First-principles data

| formula | space group | system | theory | remark | enthalpy of formation [eV per atom] | experiment |
|---|---|---|---|---|---|---|
| In2Ga2Se3Te | P3m1 | - | DFT (LDA) | doubtful: it includes the strain energy of another functional's geometry | -0.4 | - |
| GeSe2 (germanium(IV) selenide) | - | sheet | DFT (r2SCAN) | - | -0.1 | - |
| TiRuNi2Si8 | #10 | - | DFT (r2SCAN) | - | -0.3 | - |
| La3YO6 | Cm | - | BLYP+D3(BJ)-ATM | - | -3.7 | - |
| Mn6AgAlC2 | P4/mmm | - | DFT (PBE) | doubtful: it includes the strain energy of another functional's geometry | -0.1 | - |
| GeSSe | - | sheet | DFT (PBEsol) | - | -0.2 | - |
| HfV2O6 | #21 | - | rev-vdW-DF2 | doubtful: it includes the strain energy of another functional's geometry | -2.7 | - |
| HfPtS2Se2 | #10 | - | optB88-vdW | - | -1.0 | - |
| EuNi5P3 | #63 | - | PBE+U | - | -0.7 | - |
| PbTiO2Te | #123 | - | DFT (PBE) | - | -1.3 | - |
| ScAl3O6 | #146 | - | TPSS | doubtful: it includes the strain energy of another functional's geometry | -3.2 | - |
| La3TiAl2O9 | #65 | - | SevenNet-0 (machine-learned potential) | - | -3.3 | - |
| CsCl-type RuSi | Pm-3m | - | DFT (PBEsol) | - | -0.7 | RuSi (phase not stated): formation enthalpy = -84.5 kJ/mol (298 K) |
| CdZn2O3 | #156 | - | DFT (PBE) | - | -1.4 | - |
| ordered In0.75Al0.25P0.5Sb0.5 | #160 | - | SevenNet-l3i5+D3(BJ) (machine-learned potential) | - | -0.1 | - |
| ordered Hf0.25Zr0.5Ti0.25O2 | #111 | - | WC | doubtful: it includes the strain energy of another functional's geometry | -3.4 | - |
| ordered Sn0.3Si0.7 | #160 | - | DFT (r2SCAN) | - | 0.2 | - |
| Mn3Sn | #139 | - | SevenNet-l3i5 (machine-learned potential) | doubtful: it relaxed to a cell whose proportions differ from the given one's by over 8% | 0.1 | - |
| LiNi3Cu3Sn | Amm2 | - | DFT (LDA) | doubtful: it includes the strain energy of another functional's geometry | -0.1 | - |
| CaPbSn2O6 | #25 | - | WC | doubtful: it includes the strain energy of another functional's geometry | -1.9 | - |
| ZrTi2Si2Ge | #65 | - | rev-vdW-DF2 | doubtful: it includes the strain energy of another functional's geometry | -0.5 | - |
| GeBi2Te4 | #119 | - | SevenNet-l3i5 (machine-learned potential) | - | -0.1 | GeBi2Te4 (R-3m): formation enthalpy = -149.8 kJ/mol (298 K, EMF) |
| CuCa2GaSe4 | #121 | - | DFT (PBE) | - | -1.0 | - |
| SnSiO4 | P-421m | - | SevenNet-l3i5 (machine-learned potential) | - | -2.0 | - |
| Al4As3Sb | Cm | - | SevenNet-0+D3(BJ) (machine-learned potential) | - | -0.3 | - |
| YGaSe2H2 | #25 | - | DFT (PBE) | doubtful: it includes the strain energy of another functional's geometry | -0.5 | - |
| ordered AlP0.2As0.4Sb0.4 | #160 | - | DFT (LDA) | - | -0.3 | - |
| SnSi2Ge3 | #156 | - | DFT (r2SCAN) | - | 0.1 | - |
| Gd3AsO7 | #20 | - | PBE+U | - | -3.2 | - |
| ScZnInC2 | P-4m2 | - | PET-OMAD-S (machine-learned potential) | - | 0.5 | - |
| Cd3In2SnO8 | #8 | - | DFT (PBE) | doubtful: it includes the strain energy of another functional's geometry | -1.3 | - |
| VMoSeTe3 | P3m1 | - | DFT (r2SCAN) | doubtful: it includes the strain energy of another functional's geometry | -0.4 | - |